Computed values

m-hafnium oxide, P at the O position, on the O site with 3 Hf neighbours at a mean 2.08 Å, net spin 1 μB at charge 0 and 0 μB at charge -1 / HSE06 (remark: one charge is never the lowest (negative U); such values missed their lab check) / emission bandwidth at 0 K for electron capture by a center of charge 0: 0.51 eV